Compound; System; Theory; Remark; Result
amorphous mixed oxide of indium, gallium and zinc in the atomic proportions 3:2:1; "In atom (bonded to 6 O; 3.19 Å from the defect) at an O vacancy holding one H (charge +1; as H on metal; the missing O was bonded to 1 Ga and 3 Zn; nearest metals Ga at 1.8 Å, Zn at 2.1 Å, Zn at 2.4 Å, Zn at 2.5 Å and In at 3.2 Å)"; LAK on r2SCAN geometries; "such values missed their lab check, which had only other elements; a learned potential made the glass"; quadrupole coupling constant C_Q of ¹¹⁵In 255 MHz
amorphous In-Zn-O with In:Zn = 2:1; In atom (bonded to 7 O at 2.15 to 2.50 Å), sample 4, generated by quenching, no defect introduced; r2SCAN meta-GGA; "such values missed their lab check, which had only other elements; a learned potential made the glass"; "quadrupole coupling constant C_Q of ¹¹⁵In 134 MHz; quadrupole asymmetry parameter η 0.54"